Ge2Au2Te5 [P-3m1]
functional: PET-OMat-S (machine-learned potential)
average volume per atom: 26.1 Å³/atom

VOCl [Pmmn], +0.75% biaxial strain in the (001) plane
functional: rVV10
remark: without LO-TO splitting
top zone-centre optical mode: 565 cm⁻¹

SnMoS4 [P-6m2], -2.4% biaxial strain in the (0001) plane
functional: r2SCAN+rVV10
strain energy per atom: 19.60 meV/atom
average in-plane stress (tensile positive): -6.668 GPa

Pb2CGe [P-4m2]
functional: PET-OMat-S (machine-learned potential)
Hill-averaged shear modulus GH: 18.21 GPa
E_VRH: 49.02 GPa
stiffness matrix element C11: 70.36 GPa
stiffness matrix element C12: 46.90 GPa
stiffness matrix element C13: 44.83 GPa
stiffness matrix element C33: 65.51 GPa